Computed values

Q: What does r2SCAN ΔSCF give for a vacancy of N next to interstitial H in wurtzite AlN [P63mc] (charge +2, atom: N with 5 Al at 1.92 to 2.32 Å, 4.8 Å from the defect) (remark: such values missed their lab check; the H fills the vacancy)?
A: The N 1s BE shift vs. pristine crystal is 1.30 eV, the N 1s BE shift due to initial-state effects, relative to the perfect lattice is 1.45 eV and the ΔE<sub>B</sub>(N 1s) due to final-state effects (vs. the pristine host) is -0.15 eV.

Q: What does PBEsol give for a 6-atom Cu cluster on Si0.5Ge0.5(100)-(2×1), with one H on each dimer atom (lowest form found, unreacted with the surface) (remark: the same calculation in r2SCAN+rVV10 missed its lab check; a larger cell may hold a lower, longer shape; rests on an intact structure that is metastable against reacting with the surface)?
A: The ΔE per atom relative to bulk metal is 1.13 eV, the average binding energy per atom of the supported cluster, free-atom reference (positive = bound) is 2.94 eV, the binding energy relative to separate adsorbed clusters of 4 and 2 atoms (positive if bound) is 0.85 eV and the binding energy relative to separate adsorbed clusters of 3 and 3 atoms (positive if bound) is 0.83 eV.

Task: estimate the CCSD(T)//PBE0-D3(BJ) result for the gas-phase reaction Zn(C2H5)Cl → Zn(C2H5) + Cl (remark: not checked against measurements).
Answer: reaction enthalpy at 298 K 456.5 kJ/mol

Q: What does LDA give for the P21/c monoclinic phase of HfO<sub>2</sub> with Al dopants on 12.5% of cation sites and Ta co-dopants on 12.5% (stress-free, one quasi-random Hf24Al4Ta4O64 cell) (remark: not checked against measurements)?
A: The direction-averaged optical permittivity is 4.99.

Task: estimate the r2SCAN molecular dynamics result for one impact of a neutral 50 eV Ar atom on bare Si(100), with buckled dimers (p(2×2)) (incident at 30° from the normal, on a line that passes 0.40 Å from Si 0.7 Å below the top and 1.33 Å from Si 1.4 Å below the top, slab at 0 K, depths below the host's highest atom, negative above it) (remark: one trajectory, not a mean).
Answer: projectile d<sub>NN</sub> (t = 23.2 fs) 1.35 Å, projectile d<sub>NN</sub> (t = 30 fs) 2.01 Å, projectile d<sub>NN</sub> (t = 73.4 fs) 2.72 Å, projectile d<sub>NN</sub> (t = 121.5 fs) 2.68 Å, projectile d<sub>NN</sub> (t = 156 fs) 3.22 Å and projectile d<sub>NN</sub> (t = 201.6 fs) 4.23 Å

Task: estimate the ωB97M-V/SMD//B3LYP-D4 with no outer waters result for the aqueous conversion of [Co(OH)4(H2O)2]⁻ (octahedral, singlet) to [Co(OH)4(H2O)]⁻ (trigonal bipyramidal, quintet) (balanced by liquid water) (remark: not checked against measurements).
Answer: standard free energy change ΔG° at 25 °C -23.3 kJ/mol

Task: estimate the LAK ΔSCF on r2SCAN geometries result for a random atom in amorphous InGaZnO_x (In/Ga/Zn molar ratio 3/1/2) (defect-free) (remark: not checked against measurements; a learned potential made the glass).
Answer: Zn 2p ⟨ΔE<sub>b</sub>⟩ over 14 sites (zero at the mean Zn binding energy of the film without defects) -0.07 eV, E<sub>b</sub>(Zn 2p, lowest of 14 sites) − E<sub>b</sub>(Zn 2p, defect-free film mean) -0.37 eV, XPS binding-energy shift of Zn 2p from the zinc average in the defect-free film (highest value among 14 sites) 0.29 eV and Zn 2p binding energy shift scatter (1σ, 14 sites) 0.19 eV

Q: What does HSE06 give for HfO<sub>2</sub>:Si (6.25 cat%) in the monoclinic P21/c phase (stress-free, one quasi-random Hf30Si2O64 cell)?
A: The orientationally averaged static dielectric constant, clamped cell is 16.7, the minimum principal value of the static relative permittivity tensor at fixed strain is 14.4, the intermediate principal static dielectric constant (strain-clamped) is 16.9 and the greatest principal value of the static relative permittivity tensor at zero strain change is 18.9.